Substitutional Se on the Br site in K<sub>2</sub>(OH)Br [P2<sub>1</sub>/m] (under the most favorable growth conditions for the defect) was studied in r2SCAN with HSE06 band edges, where its E<sub>form</sub> (E<sub>F</sub> at midgap) equals 0.85 eV.
Sn on Bi's site in Bi4Se3S3 [Pmc21] (site 2a at 0 0.09 0, in the growth that favours it most) was studied in r2SCAN+rVV10 with HSE06 band edges (remark: further charges may be stable), where its E<sub>form</sub> (E<sub>F</sub> at midgap) equals 0.54 eV.